We ran r2SCAN meta-GGA on Ca2In8Al (No. 123) and found that its heat of formation is -0.27 eV per atom.

We ran r2SCAN + spin-orbit coupling on Sr3Ce2ZrN6 (No. 12) and found that its r2SCAN band gap with spin-orbit coupling is 1.24 eV.

When PbMn3Br8 (No. 166) is calculated with HSE06 hybrid DFT, the calculated minimum direct band gap is 4.20 eV and the calculated band gap in the presence of spin-orbit coupling is 3.66 eV.

When Pd3Au3Al2 (P-62m) is calculated with r2SCAN meta-GGA, the worst-axis ρ0λ is 11.3 ×10⁻¹⁶ Ω m².

When Ti4RhPd (No. 65) is calculated with r2SCAN meta-GGA, the Ti 3d orbital occupancy per atom is 2.9, the band center ε_3d − EF of occupied Ti states is -1.58 eV, the Rh 4d orbital occupancy per atom is 8.3, the band center ε_4d − EF of occupied Rh states is -3.26 eV, the Pd 4d orbital occupancy per atom is 9.2 and the band center ε_4d − EF of occupied Pd states is -4.23 eV.

When ErCuAl (No. 189) is calculated with r2SCAN meta-GGA, the avg. Bader charge (Er) is 1.47 e, the avg. Bader charge (Cu) is -1.84 e and the avg. Bader charge (Al) is 0.37 e.

We ran r2SCAN meta-GGA on BaCaGe4 (No. 71) and found that its Ba 5d contribution to N(EF) in states per eV per Ba atom is 0.45, its Ca 3d contribution to N(EF) in states per eV per Ca atom is 0.22, its Ge 4s contribution to N(EF) in states per eV per Ge atom is 0.071 and its Ge 4p contribution to N(EF) in states per eV per Ge atom is 0.30.

When SrCuGe (No. 109) is calculated with r2SCAN meta-GGA, the worst-axis ρ0λ is 20.9 ×10⁻¹⁶ Ω m².

When Mg2Ti5C3 (No. 166) is calculated with r2SCAN meta-GGA, the σ_abs/V for a small spherical nanoparticle in water at λ = 400–700 nm is 15 μm²/μm³ and the σ_abs/V for a small spherical nanoparticle in water at λ = 700–1350 nm is 7.8 μm²/μm³.

We ran HSE06 hybrid DFT on Na2NiOsO6 (No. 14) and found that its calculated minimum direct band gap is 2.05 eV and its calculated band gap in the presence of spin-orbit coupling is 1.87 eV.

We ran r2SCAN+U shifted to the HSE06 gap on CaCoFeF6 (No. 102) and found that its zero-frequency electronic refractive index is 1.50, its high-frequency dielectric constant is 2.26, its n at 589 nm is 1.52, its optical anisotropy Δn in the long-wavelength limit is 0.017, its Δn(589 nm) is 0.017 and its Abbe coefficient is 66.

We ran r2SCAN+rVV10 on C6H12N4OS (No. 2) and found that its shear modulus μ is 7.9 GPa, its elastic modulus is 20.5 GPa, its Poisson ratio (ν) is 0.30, its D_calc is 1.47 g/cm^3, its bulk modulus −V(∂P/∂V) is 14.1 GPa and its elastic anisotropy index Aᵁ is 12.